Computed values

With HSE06 hybrid DFT, we obtain for tetragonal Ca2AgAuPb4 in P-4m2, #115 (remark: doubtful: it includes the strain energy of another functional's geometry) an energy of mixing from CaAgPb2 and CaAuPb2 in the P4/nmm structure of -3.797 meV/atom.